First-principles data

In3P2Sb (I-4m2), (100) facet, 10.8 Å film by GGA-PBE → conduction band minimum below the vacuum level 3.91 eV
Y3InP3N (P4/mmm) by SCAN (remark: doubtful: it includes the strain energy of another functional's geometry) → E_form -1.15 eV atom⁻¹
NbMoAl10 (R-3) by r²SCAN → E_form -0.27 eV atom⁻¹
Lu2TaNbO8 (lutetium tantalum niobium oxide) (P2) by GGA-PBEsol → unit-cell edge length a 5.052 angstrom, cell length b 5.357 angstrom, unit-cell parameter c 5.230 angstrom, calculated density 8.872 g/cm³, nearest-neighbor distance averaged over all atoms 1.966 angstrom, angle β between the conventional lattice vectors a and c 96.18 degrees